DFT results

With hybrid DFT (HSE06), we obtain for Sn₃Pt₃La₂Ba (#155) (remark: doubtful: the cell and its end members may not have kept one structure) a mixing energy relative to BaPtSn and LaPtSn in the P-6m2 structure of 40.34 meV/atom.